DFT results

Rb5AuSb2 [R-3m]; r2SCAN+rVV10; hole effective mass in the ab plane: 1.5 m_0; hole eff. mass (c direction): 2.4 m_0